{"compound": "amorphous InGaZnO₄ surface with 6.9 OH groups per nm²", "system": "band of the rock of CH3 bonded to C (the 2nd highest in wavenumber of 3 such; 2 modes per cell) at the reacting site before the step O-SiH2(NHtBu)* + H2O → O-SiH2(OH)* + tBuNH2 (earlier: SiH2(NHtBu)2 binds at O-H and loses NHtBu as tBuNH2), 1.2 nm² surface cell", "method": "rev-vdW-DF2", "remark": "such values missed their lab check in r2SCAN+rVV10; one small patch, and a learned potential made the glass", "intensity-weighted centroid of the harmonic frequencies [cm-1]": 1026}